Simulation summary

scheelite-type BaWO4 (001) (9.7 Å film) was studied in optB88-vdW, where its ionization energy equals 6.81 eV.
Within PBE, RhCo (10-10) (R-3m, rhombohedral) (5.3 Å film) is found to have a work function of 4.63 eV.
A two-dimensional crystal of IrBr3 (C2/m, monoclinic) (2 layers) was studied in r2SCAN+D3(BJ), where its ionization energy equals 5.96 eV.
Within PBEsol, the (0001) surface of hcp Cd (P63/mmc) (10.6 Å film) is found to have a mean distance to the nearest neighbour of 2.992 Å, a distance between the film's outermost nuclei of 7.934 Å and a shortest distance between two atoms of 2.992 Å.
Within PBE, a neutral vacant Ba site in tetragonal BaFe2As2 (25-atom cell, from the pure elements) (remark: doubtful) is found to have a defect formation energy of 2.54 eV.
Bi substituting for Cd in CdAl2S4 (I41/amd) (1 in 4) was studied in AM05 (remark: doubtful: it includes the strain energy of another functional's geometry), where its substitution energy equals 2.74 eV.
The (10-10) surface of wurtzite InP (P63mc) (10.9 Å film) was studied in PBE, where its ionization energy equals 5.16 eV. Experimentally, InP (F-43m) has an ionisation energy of 5.75 eV.
Within r2SCAN, Ga2PN (C2/m, monoclinic) is found to have a calculated band gap of 0.00 eV.
Within optB88-vdW, a two-dimensional crystal of SnBiSbTe4 (R3m, rhombohedral) (1 layer) is found to have a cleavage energy of 0.37 J/m2.
Within PBE, a two-dimensional crystal of ordered W0.5Mo0.5Te2 (Pmmn, orthorhombic) (2 layers) is found to have an ionization energy of 4.64 eV.
In3AsP2 (110) (P4mm, tetragonal) (8.5 Å film) was studied in PET-OMat-S (machine-learned potential), where its surface energy equals 0.28 J/m2.
LiH (Fm-3m) was studied in PBE+D3, where its calculated band gap equals 2.98 eV.